DFT results

| formula | symmetry | case | functional | remark | surface energy [J/m²] |
|---|---|---|---|---|---|
| barium copper aluminum silicide (BaCuAlSi₂) | I4̄m2 | (100) slab, 4.3 Å film | DFT-HSE06 | doubtful: it includes the strain energy of another functional's geometry | 0.83 |